RPBE run on diffusion of molybdenum atoms through the body-centred cubic tungsten lattice (remark: the same calculation in r2SCAN missed its lab check) finished: energy of the substitutional Mo above the most stable state of Mo there = 0.00 eV, energy of the pair of substitutional Mo and a vacancy on W sites above the most stable state of Mo there = 3.16 eV